Simulation summary

1. Al$_2$CTe (R3m, rhombohedral), -3% strain along [1-100], no Poisson relaxation: DFT (PBE) strain-induced change in total energy 9.358 meV/atom, uniaxial stress (+ tensile, − compressive) -4.787 GPa
2. LaTi$_2$BiO$_6$ (R32, rhombohedral), +1.6% biaxial strain parallel to (0001), zero out-of-plane strain: SevenNet-l3i5 (machine-learned potential) strain-induced change in total energy 7.493 meV/atom, ⟨σ$_∥$⟩ (tension positive) 5.841 GPa